First-principles data

According to LAK on r²SCAN geometries, Bi-substituted InP (F-43m, P-site dopant fraction 6.25%, dopant concentration 1.2×10²¹ cm⁻³) (periodic dopant array, charge state q = 0, cell fixed to the undoped r2SCAN+rVV10 lattice, no SOC) (remark: not checked against measurements) has a mean energy of the Bi p level in the valence band (above the valence band edge) of -0.64 eV, a bottom of the Bi p level in the valence band (above the valence band edge) of -0.76 eV, a top of the Bi p level in the valence band (above the valence band edge) of -0.53 eV, a filling of the Bi p level in the valence band of 100 % and a share on Bi of the Bi p level in the valence band of 30 %.